α-cristobalite SiO2(101) with 4.9 single silanols per nm², reaction O-Ru(C5H5)* + H2 → O-RuH* + CpH (co-reactant's ligand exchange; following O-H* + RuCp2 → O-Ru(C5H5)* + CpH; the grafted Ru is bonded to one O and one OH of the surface), 1.63 nm² cell by r²SCAN+rVV10 (remark: this method missed its lab check on barriers; a spin crossing wasn't calculated) → E_a (relative to the adsorbed state) 1.45 eV, E_TS relative to separated reactants 1.03 eV, reverse reaction barrier relative to the adsorbed product state 0.91 eV, E_a,overall incl. desorption (largest energy increase from any state to a later one) 3.19 eV
clean Si(001)-2×1 with rebonded SB steps, reaction SiHCl3(g) → SiCl3* + H* (dissociative adsorption) at two neighbouring rebonded atoms at a step's foot (bare Si and bare Si), 4.73 nm² cell by r²SCAN+rVV10 (remark: this method missed its lab check on barriers; a structure isn't fully relaxed; the steps were kept buckled, though a level form with spins is lower in some methods) → E_a (relative to the adsorbed state) 0.09 eV, E_TS relative to separated reactants -0.38 eV, energy barrier of the reverse step 2.31 eV, max(E_j − E_i) over all states i and later states j of the reaction path 0.09 eV